SiH3CH3(ads) → SiH2CH3(ads) + H(ads) on Si-terminated NbSi2(10-12), CH3-precovered at 7.8 nm⁻², supercell area of 1.53 nm² by rev-vdW-DF2 (remark: this method missed its lab check on clean surfaces' barriers; the barrier may be far too high, as the path may not begin at the reactant's lowest pose; the surface itself rearranges; the layer rearranges into a higher form than its reference, and a lower one may exist; may include a further rebuilding of the surface; it binds differently on the clean surface) → ΔΔE_TS (covered − clean, each vs. gas phase) 0.91 eV
interstitial H near the interface of Al2O3 on As-terminated GaAs(001), 1.0 Å into the GaAs from interface 2, the lower As-terminated (001) face of GaAs against Al2O3, bonded to 1 As at charge +1, bonded to 1 As at charge -1 by HSE06 hybrid DFT (remark: one site in one model; a metastable level; this method missed its lab check) → trap energy E_T − E_V for the 0/-1 transition, with respect to the a-Al2O3 valence band 4.25 eV, depth of the (0/-1) defect level below the conduction band edge of amorphous Al2O3 1.18 eV
reconstructed amorphous Al2O3 with OH, recoil ejection of H from the surface, one trajectory with 6.896 eV imparted along the outward normal to the topmost atom, H, held to the surface by 1 H-O bond, 1.11 nm² surface cell at 0 K by r2SCAN molecular dynamics (remark: a learned potential made the glass) → outward normal displacement of H at t = 1.53 fs 0.53 Å, outward normal displacement of H at t = 3.38 fs 1.04 Å, outward normal displacement of H at t = 6.3 fs 1.54 Å, outward normal displacement of H at t = 11.68 fs 2.04 Å, outward normal displacement of H at t = 19.29 fs 2.51 Å
a-In-Zn-O (cation ratio In:Zn = 5:1), O atom (of a hydroxyl; neighbours Zn at 1.98 Å (which has 4 O), Zn at 2.12 Å (5 O), In at 2.21 Å (6 O); H at 1.026 Å; 1.03 Å from the defect) at interstitial H (charge +1; as a hydroxyl; nearest metals Zn at 2.5 Å, Zn at 2.5 Å, In at 2.7 Å, In at 2.7 Å and In at 2.8 Å), convolved with a 1 eV broadening function, energies calibrated on the observed peak of ZnO by r2SCAN with half a core hole (remark: such values missed their lab check; a learned potential made the glass) → O K-edge absorption onset at a cross section of 0.25 Mb 533.34 eV, absorption-weighted mean photon energy ⟨E⟩ at the O K edge from 528 to 548 eV 540.14 eV, position of the 1st of 3 absorption peaks at the O K edge 536.3 eV, O K-edge XAS peak position (peak 2 of 3) 538.1 eV, O K-edge absorption peak energy (3rd of 3 peaks) 541.7 eV
gaseous MoMeF5, name: pentafluoro(methyl)molybdenum by G0W0@ωB97X-D3(BJ)//ωB97X-D3(BJ) (remark: not checked against measurements) → BE of occupied level 7 (levels counted from the highest, degeneracies grouped) 15.9 eV, BE of occupied level 8 (levels counted from the highest, degeneracies grouped) 16.1 eV, BE of occupied level 9 (levels counted from the highest, degeneracies grouped) 16.5 eV, BE of occupied level 10 (levels counted from the highest, degeneracies grouped) 17.7 eV, BE of occupied level 11 (levels counted from the highest, degeneracies grouped) 18.2 eV, BE of occupied level 12 (levels counted from the highest, degeneracies grouped) 18.3 eV
In-Ga-Zn oxide (amorphous, 1:1:2 metal atomic ratio), Zn atom (neighbours O at 1.87, 1.90 and 2.05 Å; nearest metal In at 2.78 Å; 2.41 Å from the defect) at an O vacancy holding one H (charge 0; as H on metal; the missing O was bonded to 1 In, 1 Ga and 2 Zn; nearest metals In at 1.6 Å, Zn at 2.3 Å, Zn at 2.4 Å, Ga at 2.4 Å and Ga at 3.5 Å) by LAK on r2SCAN geometries (remark: not checked against measurements; a learned potential made the glass; the isotropic part lacks core polarization; this form is never the stable one in HSE06) → isotropic HFCC of ⁶⁷Zn 89.0 MHz, smallest-magnitude ⁶⁷Zn A-tensor principal component 77.0 MHz, ⁶⁷Zn hyperfine coupling A_yy (intermediate-magnitude principal value) 83.0 MHz, ⁶⁷Zn HFC tensor principal value of greatest magnitude 106 MHz
aqueous conversion of [Ir(C6H5N3)(OH)(H2O)4]²⁺ (octahedral, singlet, ligand bound by 1 ring N, protonated at ring N) to [Ir(C6H4N3)(H2O)5]²⁺ (octahedral, singlet, ligand bound by 1 ring N), balanced by liquid water; ligand, in any protonation state: benzotriazole by r2SCAN-D4/SMD//B3LYP-D4 with no outer waters (remark: not checked against measurements) → change in standard Gibbs free energy at 25 °C 8.6 kJ mol⁻¹
(0001)-oriented wurtzite Al0.67Sc0.33N between short-circuited titanium-terminated TiN(111) electrodes, 8 cation planes thick, ordered alloy with zigzag chains of the rarer cation, rock-salt TiN strained to fit the film, abrupt single-domain model, with Sc in place of all the outermost cations at its top interface by r2SCAN+rVV10 (remark: not checked against measurements; the electrode is strained by up to 5.6%; carriers spilled into the film in r2SCAN+rVV10, so barriers and fields reflect a pinned band edge, not the interface) → up-minus-down polarization difference in n-type SBH, averaged over both electrodes 0.40 eV, voltage on the top electrode that equalizes the depths of the two ferroelectric wells, to first order -0.19 V
amorphous In-Ga-Zn oxide (In:Ga:Zn = 1:4:1), In atom (neighbours O at 2.08, 2.11, 2.12, 2.16 and 2.16 Å; nearest metal Ga at 3.10 Å; 5.75 Å from the defect) at an O vacancy holding one H (charge 0; as H on metal; the missing O was bonded to 1 In, 1 Ga and 1 Zn; nearest metals In at 1.9 Å, Ga at 1.9 Å, Zn at 2.3 Å, Ga at 3.5 Å and Ga at 3.7 Å) by LAK on r2SCAN geometries (remark: not checked against measurements; a learned potential made the glass; it may ionize in a larger cell; the isotropic part lacks core polarization; this form is never the stable one in HSE06) → isotropic hyperfine parameter a for In-115 284 MHz, smallest-magnitude principal value of the ¹¹⁵In hyperfine tensor 280 MHz, second-strongest principal hyperfine coupling to the indium-115 nucleus 281 MHz, principal ¹¹⁵In hyperfine coupling constant of greatest magnitude 290 MHz
an O vacancy with added N near the interface of amorphous Al2O3 on amorphous InGaZnO4, 2.0 Å into the amorphous Al2O3 from interface 2 by HSE06 hybrid DFT (remark: one site in one model; a lower structure may be missing; the passivant doesn't stay bonded at the defect; includes a wider rearrangement of the stack; an unsure charge correction; not checked against measurements) → N binding energy with E_F at the valence band edge of a-InGaZnO4 (free-atom reference, positive = bound) 5.53 eV
ScF3(100) at its fivefold site, ligand transfer F* + SiCl4 → Cl* + SiFCl3, which hands Cl to a top Sc atom (originally bonded to 5 F), 1.62 nm² cell by r2SCAN+rVV10 (remark: this method missed its lab check on barriers) → E(TS) − E(adsorbed state) 0.30 eV, transition-state energy vs. reactants at infinite separation -0.37 eV, reverse barrier from the adsorbed products 0.49 eV
Pca2_1 Hf0.5Zr0.5O2 (101) slab in vacuum (8 cation layers), c as the polar axis, Hf layers alternating with Zr layers, each surface carrying 3 adsorbed HCl per 37 Å² by r2SCAN+rVV10 (remark: not checked against measurements; it may have no barrier to the lower form; only metastable) → mean bond distance to the cation for 1-coordinate H2O on the positively polarised face 2.16 Å, Bader charge averaged over H2O species bonded to 1 cation at the surface with positive bound charge 0.05 e
vacant O site near the boundary between non-crystalline La2O3 and non-crystalline SiO2, 1.8 Å from interface 1 on the amorphous La2O3 side, bonded to 4 La atoms, E_F at the valence-band top of amorphous La2O3, relative to molecular O2 by HISS (remark: one site in one model; a nearby site is lower; a lower state of another sort isn't counted; not checked against measurements) → formation energy for a defect charge of +1 1.96 eV
β-Si3N4(10-10) slab capped with 4.5 NH2/nm² and 4.5 NH/nm², etch step (*N)3SiF + HCl(g) → (*N)2SiClF + *NH (HCl breaking the Si-N back bond), cell area 1.32 nm² by HSE06-D3(BJ)//r2SCAN+rVV10 with a ωB97M-V cluster correction (remark: not checked against measurements) → reaction energy ΔE_r (product relative to isolated reactants) 0.50 eV
tantalum disilicide (TaSi2) in P6_222, No. 180, C hopping between interstitial positions by r2SCAN meta-GGA (remark: not checked against measurements) → E_m along [001] (no ZPE) 0.82 eV, [001] migration barrier ΔE_mig including zero-point vibrational energy (ZPVE) 0.77 eV
zirconium diboride (ZrB2) in P6/mmm, No. 191, Sn atom occupying a Zr lattice site, rich limits from the elemental reference phases or the onset of spontaneous vacancy formation, neglecting secondary compound phases by RPBE on r2SCAN geometries (remark: not checked against measurements; may not be converged with the cell's size) → heat of solution of bulk tin at the Zr-rich limit 6.41 eV, heat of solution of bulk tin at the B-rich limit 3.42 eV